transition-state theory on rev-vdW-DF2//r2SCAN+rVV10 gives MoOCl4 adsorbed on a full inhibitor layer of (dimethylamino)trimethylsilane (bound by SiMe3(NMe2) + H* → SiC3H9* + C2H7N; 2.7 per nm²) on amorphous Al2O3 with 7.2×10¹⁴ OH/cm² (1.11 nm² periodic slab model) (remark: not checked against measurements; one patch of a glass that a learned potential made; the slab has a lower form; with estimated vibrations) a Arrhenius activation energy of molecular desorption (400 °C) of 0.47 eV, a log10 of the rate constant of molecular desorption in s⁻¹ (250 °C) of 12.0 and a log10 of the rate constant of molecular desorption in s⁻¹ (400 °C) of 13.1.
r2SCAN-D4//ωB97X-D3(BJ) gives the gas-phase dissociation n-C4H10 → CH3CHCH2CH3 + H (parent molecule: butane) (remark: not checked against measurements) a bond dissociation energy at 0 K of 3.90 eV.
rev-vdW-DF2 predicts that scission of surface-bound RhCl(CO)2 into surface-bound RhCl(CO) and CO on Rh(111) predosed with H to 6.0 atoms/nm² (periodic surface cell of 1.01 square nanometres) (remark: the saddle has no imaginary mode on a rigid slab; the saddle is mainly another motion than the bond's breaking) has a Rh-C distance in the transition state (breaking bond) of 2.13 Å, a net Bader charge on the adsorbate in the transition state of -0.57 e and a zero-point correction to the forward barrier of -0.03 eV.
LAK ΔSCF on r2SCAN geometries gives an O atom (bonded to 1 Ti at 1.78 Å and 1 Zr at 2.04 Å with an angle of 149°; 2.0 Å from the defect's centre; 2.0 Å into the monoclinic ZrO2(010) from the electrode's outer plane) at a Ti vacancy (in the electrode's outer plane) in a stack of O-enriched TiN(001)/monoclinic ZrO2(010)/TiN(001) heterostructure (O excess of 5.5 nm⁻²) (remark: atoms' shifts narrowly missed their lab check; one small model of the interface; includes a wider rearrangement of the stack; atoms move off their sites) a core-level O 1s binding-energy shift (relative to the same atom without the defect) of 0.42 eV.
transition-state theory on rev-vdW-DF2//r2SCAN+rVV10 predicts that the reaction OH* + AcOH → OAc* + H2O (AcOH = acetic acid) on β-Si3N4(0001) with 6.0 OH and 6.0 NH per nm² (1.50 nm² cell, gas at 10 Pa) (remark: this method missed its lab check on sticking probabilities; the slab has a lower form) has a log10 of the net rate per site in s⁻¹, ignoring competing reactions (150 °C) of -12.2, a log10 of the net rate per site in s⁻¹, ignoring competing reactions (250 °C) of -10.0, a log10 of the net rate per site in s⁻¹, ignoring competing reactions (350 °C) of -8.5 and a log10 of the net rate per site in s⁻¹, ignoring competing reactions (450 °C) of -7.5.
BEEF-vdW on rescaled rev-vdW-DF2 geometries gives Si-terminated CoSi2(111) with subsurface interstitial H (H coverage of 2.0 atoms/nm², most favorable site at most 2.58 Å beneath the surface) (remark: the same calculation in rev-vdW-DF2 missed its lab check on pure metals; the thin clean slab is slightly more stable with its upper planes slid) an absorption energy (H taken from gaseous ½ H2, negative if exothermic) of 0.95 eV and an energy relative to H on the surface of 1.16 eV.
PBEsol (partly with r2SCAN force constants) + T-matrix and Boltzmann transport gives Sc on Si's site in 3C-SiC in F-43m (charge -1, no free-carrier scattering, 1e20 defects/cm³) (remark: the same calculation in r2SCAN missed its lab check on dopants that give free carriers; the defect's scattering is probably a little low; may not be converged in the phonon mesh; from a small supercell, whose images affect the defect strongly) a lattice thermal conductivity at 300 K (free paths limited by boundaries to 20 nm) of 30.1 W/(m K), a lattice thermal conductivity at 300 K (free paths limited by boundaries to 100 nm) of 67.0 W/(m K) and a lattice thermal conductivity at 300 K (free paths limited by boundaries to 1000 nm) of 118 W/(m K).
LAK + Landauer transport predicts that the Zn-on-Si substitutional defect at a C11b MoSi2 (112)/[1-10] symmetric tilt boundary (with 4.89 solute atoms per square nanometre) (remark: the same calculation in r2SCAN missed its lab check on pure metals' clean boundaries; may not be converged; sensitive to the cell, as the crystal has few channels) has a specific resistance added to the clean boundary's of 5.9 fΩ m², a specific resistance of 22.2 fΩ m², a mean electron reflection probability of 72.1 % and a Landauer conductance per area of 0.03242 ×10¹⁵ S/m².
DFT-r2SCAN gives an O atom (bonded to 1 In, 1 Ga and 1 Zn; 3.08 Å from the defect) at an O vacancy holding two H (charge 0; as two H on metals; the missing O was bonded to 2 In, 1 Ga and 1 Zn; nearest metals Ga at 2.1 Å, In at 2.2 Å, Zn at 2.3 Å, In at 2.5 Å and Zn at 3.2 Å) in InGaZnO4 (amorphous) (remark: such values missed their lab check; a learned potential made the glass) a quadrupole coupling C_Q of ¹⁷O of 5.96 MHz and a field-gradient asymmetry η of 0.66.
ωB97M-V//ωB97X-D3(BJ) gives gaseous SiMe(OEt) (name: ethoxo(methyl)silicon) (remark: not checked against measurements) a vertical ionization energy of 8.30 eV and an adiabatic ionization energy of 7.83 eV.
LDA on r2SCAN+rVV10 geometries predicts that a free-standing (11-20) film of 10 cation layers cut from wurtzite (P63mc) GaN (with 4 H2O taken up on each face per 29 Å² cell) (remark: the same calculation in r2SCAN+rVV10 missed its lab check) has a surface energy (mean of both faces, relative to the crystal and free H2O at 0 K) of -1.95 J/m² and an energy change from the bare film (per H2O taken up, negative if favorable) of -1.780 eV.
DFT-r2SCAN predicts that nitrogen incorporated in place of oxygen in an amorphous Ga-Zn-O network (Ga-to-Zn ratio of 2 to 1) (at an O site originally bonded to Ga at 1.94 Å, Zn at 1.97 Å, Zn at 1.98 Å, Ga at 2.13 Å, Fermi level at the conduction band minimum, against ½N2 and ½O2) (remark: a learned potential made the glass; not checked against measurements, and a related check on crystals missed; one site in one model) has a formation energy (charge +1) of 6.31 eV and a formation energy (charge -1) of 3.07 eV.
HSE06 on r2SCAN geometries gives an O atom (bonded to 4 In at 2.11 to 2.28 Å) in amorphous In-Ga-Zn-O (In:Ga:Zn = 3:1:2) (undefected host, quenched structure no. 5) (remark: such values missed their lab check; a learned potential made the glass) a quadrupole coupling C_Q of ¹⁷O of -0.64 MHz.
r2SCAN+rVV10 predicts that t-phase Hf0.5Zr0.5O2 (P42/nmc) with 9.38% Ca (cation-site basis) and 4.69% compensating O vacancies (O-site basis) (stress-free, Zr15Hf14Ca3O61 SQS supercell, one configuration) (remark: this method missed its lab check; the tetragonal cell is distorted, and is tetragonal only on average; nearer to cubic than to tetragonal) has a mean static permittivity (at fixed strain) of 25.3, a lowest principal static permittivity (at fixed strain) of 22.7, a middle principal static permittivity (at fixed strain) of 25.7 and a highest principal static permittivity (at fixed strain) of 27.6.
r2SCAN+rVV10//rev-vdW-DF2 gives N2H4 on MeCp-covered Ir(111) (MeCp coverage 1.2 nm⁻²) (periodic surface cell of 1.61 square nanometres) (remark: the same calculation in rev-vdW-DF2 missed its lab check on clean surfaces) an adsorption energy (negative if bound) of -1.63 eV.
r2SCAN+rVV10 gives the band of the O-H stretch of OH bonded to Si (4 modes per cell) on Q³ α-cristobalite SiO2(101) surface (4.9 SiOH nm⁻²) (slab model with a cell area of 1.6 nm²) (remark: such values missed their lab check in r2SCAN+rVV10) a harmonic wavenumber (intensity-weighted mean) of 3770 cm-1, an anharmonic wavenumber (Morse estimate) of 3579 cm-1 and a harmonic wavenumber with D in place of H of 2746 cm-1.
ωB97M-V//PBE0-D3(BJ) predicts that the gas-phase reaction CrO2Cl2 + H2O → CrO2Cl(OH) + HCl (remark: not checked against measurements) has a reaction enthalpy at 298 K of 14.7 kJ/mol, a Gibbs energy of reaction at 298 K and 1 bar of 14 kJ/mol, a Gibbs energy of reaction at 500 K and 1 bar of 13 kJ/mol and a Gibbs energy of reaction at 700 K and 1 bar of 11 kJ/mol.
DFT-PBEsol predicts that orthorhombic Pca2_1 HfO2 with La and Al on 3.12% and 3.12% of the cation sites and compensating V_O on 1.56% of the O sites (0 GPa, one Hf30LaAlO63 quasirandom supercell, lowest of the unconstrained ferroelectric switching paths found, 32 formula units) (remark: not checked against measurements) has a switching barrier of 32.3 meV per formula unit.
PBEsol on r2SCAN+rVV10 geometries gives a T-phase (P42/nmc) HfO2 (112) film with 8 layers of metal ions and vacuum on both sides (orientation given for a 3.6 × 3.6 × 5.2 Å bulk cell, each surface carrying 2 adsorbed H2O per 36 Å²) (remark: not checked against measurements) an energy of the crystal that it was cut from relative to the bulk monoclinic (P21/c) phase of 134.8 meV per cation.
RPBE ΔSCF on r2SCAN+rVV10 geometries gives a surface Al atom (bonded to 9 Al, and to O of the adsorbate; 0.2 Å above the adsorbate-free surface's top heavy atom) beside the adsorbed product of the step MoO2Cl2 → MoO2Cl* + Cl* on bare Al(111) (coverage 0.91 per nm²) (remark: its lab check passed, but had no case like this; not fully relaxed in its magnetic state; the product may have lower forms) a core-level Al 2p3/2 binding energy (from the Fermi level, calibrated to one measured line) of 72.86 eV and a core-level Al 2p3/2 binding-energy shift (relative to the substrate's own line) of 0.22 eV.
HSE06 on r2SCAN geometries gives an O atom (bonded to 3 In; to 4 In without the defect; 1.91 Å from the defect) at interstitial H (charge -1; as a hydroxyl; nearest metals In at 2.5 Å, Zn at 2.7 Å, In at 2.7 Å, In at 2.8 Å and Zn at 3.1 Å) in amorphous In-Ga-Zn oxide (In:Ga:Zn = 3:1:1) (remark: such values missed their lab check; a learned potential made the glass; it may ionize in a larger cell; metals trap two of the electrons, and in HSE06 such forms are almost never as stable as charge +1) a quadrupole coupling C_Q of ¹⁷O of 4.13 MHz.
DFT-r2SCAN gives t-phase ZrO2 (P42/nmc) with 3.12% Ba (cation-site basis) and 1.56% compensating O vacancies (O-site basis) (in-plane lattice fixed to the polar phase's (001) plane at -2% biaxial strain, most stable orientation of this phase, one Zr31BaO63 special quasirandom structure) (remark: not checked against measurements; the tetragonal cell is distorted, and is tetragonal only on average) a mean optical permittivity of 5.02.
r2SCAN + Boltzmann transport with a constant mean free path predicts that rhombohedral YNi12B6 in R-3m, No. 166 (r2SCAN-optimized geometry) (remark: this method missed its lab check; the bands' parts of the mean Hall coefficient nearly cancel, so unequal scattering could change even its sign) has an ordinary weak-field Hall coefficient at 295 K (negative if electron-like) (field along a) of -1.07 ×10⁻¹⁰ m³/C, an ordinary weak-field Hall coefficient at 295 K (negative if electron-like) (field along c) of 1.28 ×10⁻¹⁰ m³/C and an ordinary weak-field Hall coefficient at 295 K (negative if electron-like) (averaged over directions) of -0.284 ×10⁻¹⁰ m³/C.
DFT-r2SCAN gives the hop of a single Fe impurity into an adjacent Nb vacancy in cubic columbium in Im-3m, No. 229 (hop length 2.86 Å, hop vector (0.5, 0.5, 0.5) in units of the lattice vectors a, b, c) (remark: not checked against measurements) an energy barrier of 0.95 eV.